Simulation summary

| formula | space group | theory | nearest neighbours (Ti–Rh) [Å] | nearest neighbours (Ti–W) [Å] |
|---|---|---|---|---|
| orthorhombic Ti6WRh5 | Cmmm | DFT (r2SCAN) | 2.66 | 2.67 |